Calculated properties

| Formula | Case | Method | Remark | Result |
|---|---|---|---|---|
| amorphous InGaZnO4 (a-InGaZnO4) | O atom (neighbours Ga at 1.89 Å (which has 4 O), Ga at 2.04 Å (5 O), Zn at 2.08 Å (4 O), Zn at 2.16 Å (4 O); 3.71 Å from the defect) at an O vacancy (charge +2; the missing O was bonded to 1 Ga and 2 Zn; nearest metals Zn at 2.3 Å, Zn at 3.0 Å, Ga at 3.4 Å, Zn at 3.5 Å and Ga at 3.6 Å), 1 eV broadening, energy scale calibrated to ZnO's measured peak | r²SCAN with half a core hole | not checked against measurements; a learned potential made the glass; includes a lasting rearrangement of the glass | O K-edge absorption cross section at the 1st of 2 peaks 1.52 Mb; X-ray absorption cross-section σ at the 2nd of 2 O K-edge peaks 0.85 Mb |
| α-cristobalite SiO2(101) with a surface fluorine density of 4.9 nm⁻² | etch step (*O)3SiF + HF(g) + H2O(g) → (*O)2SiF2 + *OH + H2O(g) (HF breaking the Si-O back bond, with H2O as the proton's relay), 1.63 nm² cell | RPBE//r²SCAN+rVV10 | r2SCAN+rVV10 missed its lab check on barriers; a better way to the gas may need less; a lower path may exist | overall barrier height (greatest energy of any state above any preceding one, desorption steps included) 1.22 eV |